First-principles data

Within PBE+D3, a neutral Sb-on-Te antisite defect (6-fold site) in rhombohedral antimony tritelluride (under +2% of biaxial strain in the (0001) plane, 35-atom cell, Te-rich) is found to have a ΔE_f of 1.04 eV.

SnSb2Te4 in R-3m was studied in rVV10, where its E_form equals -0.18 eV atom⁻¹. Experimentally, it has a formation enthalpy of -140.4 kJ/mol (298 K, EMF).